Within DFT (r2SCAN), Sc2Co3Ge4 [Cmce, no. 64] is found to have a Drude plasma frequency of 2.22 eV, an RMS Fermi velocity of 2.64 ×10⁵ m/s, a ρ0 × λ of 30.5 ×10⁻¹⁶ Ω m², a ħω_p,min of 1.46 eV, a highest plasma frequency ωp in any direction of 2.79 eV and a ρλ product along the best axis of 23.4 ×10⁻¹⁶ Ω m².
La6RhZn5 [Immm, no. 71] was studied in DFT (r2SCAN), where its optical dielectric constant (real part, 633 nm) equals -2.4 and its dielectric loss factor ε″ at 633 nm wavelength equals 21.
Within hybrid DFT (HSE06), InTiVBr6 [C2, no. 5] is found to have a calculated Eg of 1.85 eV.
Within r2SCAN+U, Tm2Cu(SO4)2(TeO3)2 [P-1] is found to have a total magnetization excluding 4f moments of 0.00 μB per formula unit.